DFT results

compound & symmetry & system & expt. & method & remark & valence band maximum below the vacuum level [eV] \\
\hline
InGa$_2$AsSb$_2$ & P3m1 & (11$\bar{2}$0) surface, film thickness 8.6 Å & - & HSE & - & 5.06 \\
BaAu2PbO4 & C2/m & (010) surface, 7.6 Å film & - & GGA-PBE & - & 4.81 \\
ordered Cd$_{0.8}$Hg$_{0.2}$Te & I$\bar{4}$ & (100) surface, film thickness 20.5 Å & - & GGA-PBEsol & - & 5.13 \\
Ga$_3$AlP$_2$As$_2$ & Cm & (010) surface, film thickness 8.0 Å & - & MS2 & - & 5.51 \\
BSbO$_4$ & I$\bar{4}$ & (100) surface, film thickness 12.0 Å & - & HSE06@PBE & - & 7.70 \\
ordered AlP$_{0.5}$As$_{0.5}$ & P3m1 & (11$\bar{2}$0) surface, film thickness 7.8 Å & - & DFT-LDA & - & 5.86 \\
AsPTe$_3$ & C2/m & two-dimensional crystal, 3L & - & PBE+D3(BJ) & - & 4.43 \\
hexagonal lanthanum(III) oxide & - & (0001) surface, film thickness 18.5 Å & - & GGA-PBE & - & 5.53 \\
MoSeTe & P6$_3$mc & two-dimensional crystal, 1 ML & - & HSEsol & doubtful & 5.97 \\
BiYO$_3$ & P3m1 & (11$\bar{2}$0) surface, film thickness 3.8 Å & - & HSE06@PBE & - & 6.46 \\
In$_6$As$_5$Sb & Cm & (010) surface, film thickness 19.6 Å & - & RPBE+D3 & - & 4.61 \\
tetragonal magnesium dihydride & - & (100) surface, film thickness 6.7 Å & - & HSE & - & 6.65 \\
In$_2$Ga$_2$AlSb$_5$ & R3m & (11$\bar{2}$0) surface, film thickness 9.0 Å & - & GGA-PBEsol & - & 4.66 \\
HfSSe & P3m1 & two-dimensional crystal, 4L & - & DFT-LDA & doubtful & 5.91 \\
beta-cristobalite silicon dioxide & I$\bar{4}$2d & (110) surface, film thickness 5.3 Å & SiO2 (amorphous): ionisation energy 9.4 eV & GGA-PBEsol & - & 7.46 \\
CdI2-type hafnium disulphide & - & two-dimensional crystal, 1 ML & - & PBE0@PBE & - & 7.24 \\
LaSO & Cmce & (110) surface, 10.9 Å film & - & GGA-PBE & - & 3.69 \\
Ga$_2$S$_2$Se & Imm2 & (100) surface, film thickness 5.6 Å & - & PBEsol+D3(BJ) & - & 5.94 \\
zincblende carborundum & - & (110) surface, H-passivated thin film, t = 20.0 Å & - & HSE06@PBE & - & 5.67 \\
boron nitride & P$\bar{6}$m2 & two-dimensional crystal, 1 ML & - & GGA-PBE & - & 5.82 \\
wurtzite SiGe & P63mc & (10-10) surface, 16.9 Å film, hydrogen-capped & - & GGA-PBEsol & - & 4.24 \\
sodium tetrathioantimonate & I$\bar{4}$3m & (001) surface, film thickness 10.7 Å & - & HSE06@PBE & - & 6.97 \\
BeSnP$_2$ & - & (110) slab, thickness ≈ 10 Å, indices referred to the ordered cell & - & GGA-PBEsol & - & 5.25 \\
2H-WTe2 & P63/mmc & sheet, 4 layers & - & GGA-PBE & - & 4.54 \\